Hf2TcOs (Fm-3m), species: InSb by DFT (r2SCAN) -> energy given off on taking up solid InSb 0 eV per formula unit of InSb, first-step InSb uptake by mass 0.0 %